r2SCAN run on La2Fe3Co (R-3m) finished: total magnetic moment per atom = 1.21 Bohr magnetons per atom
r2SCAN+rVV10 shifted to the HSE06 gap run on C6H11NO4 (C2) finished: long-wavelength refractive index = 1.58, electronic contribution to the dielectric constant = 2.50, refractive index at 589 nm = 1.59, long-wavelength birefringence = 0.059, birefringence at a wavelength of 589 nm = 0.063, Abbe number = 66
r2SCAN run on Ni8LaCaB2 (#191) finished: principal EFG component Vzz at the Ca site = 4.57 ×10²¹ V/m², quadrupole asymmetry parameter for calcium = 0.00, magnitude of the Ca quadrupole coupling constant = 4.50 MHz, highest nuclear quadrupole resonance frequency of calcium = 0.965 MHz, principal EFG component Vzz at the La site = 8.31 ×10²¹ V/m², quadrupole asymmetry parameter for lanthanum = 0.00
r2SCAN run on Zn5Ir4 (#139), Mössbauer hyperfine parameters of 193Ir finished: Ir isomer shift relative to Ir metal = -0.68 mm/s
r2SCAN run on norsethite BaMgC2O6 (#167) finished: E(VB) − E(VB−1) = 0.00 eV
r2SCAN run on NbTl2CsF8 (#10) finished: formation energy from the elements = -2.85 eV atom⁻¹
r2SCAN run on Ru2MgSi (#63) finished: formation energy from the elements = -0.41 eV atom⁻¹
r2SCAN run on Sn4Pt4Ba3 (#71), Mössbauer hyperfine parameters of 119Sn finished: mean IS (vs. CaSnO3 or SnO2) = 1.85 mm/s
r2SCAN run on PdBi2O4 (#108) finished: ρλ along the worst axis = 76.1 ×10⁻¹⁶ Ω m²
r2SCAN run on ZrV14W (Cmmm) finished: ⟨V_Bader⟩(Zr) = 15.1 Å³, ⟨V_Bader⟩(V) = 13.7 Å³, ⟨V_Bader⟩(W) = 22.9 Å³
r2SCAN run on PtFe2O (#5) finished: avg. Bader charge (Fe) = 1.10 e, avg. Bader charge (Pt) = -0.95 e, avg. Bader charge (O) = -1.25 e
r2SCAN run on GaZr2Hf (#123) finished: absorption cross section per unit volume of a small sphere in water from 400 to 700 nm = 14 μm²/μm³, absorption cross section per unit volume of a small sphere in water from 700 to 1350 nm = 4.0 μm²/μm³